## an N dangling bond (backed by two Al and one Ga) near the interface of Si3N4 on the polar faces of Al0.25Ga0.75N, 0.8 Å into the Al0.25Ga0.75N from interface 2, the N face, (000-1), of Al0.25Ga0.75N against Si3N4, total charge 0, reaction: N• + H2 → N-H + H
DFT-HSE06 results
remark: one path at one site in one model; not checked against measurements
reaction energy ΔEr with non-interacting reactants and non-interacting products: -0.30 eV

## Si(001) surface covered with Si₄O₅N₂, Si dangling bond (backed by three Si, a model of the Pb1 centre) near the interface, 1.0 Å into the Si from interface 2, total charge 0, reaction: Si• + H2 → Si-H + H
RPBE results
remark: one path at one site in one model; the same calculation in HSE06 missed its lab check
reaction energy ΔEr with non-interacting reactants and non-interacting products: 1.47 eV